Compound	Symmetry	Theory	States at the Fermi level [per eV per atom]
Pd$_3$Au$_2$Sn$_2$	C2/m	r2SCAN meta-GGA	0.35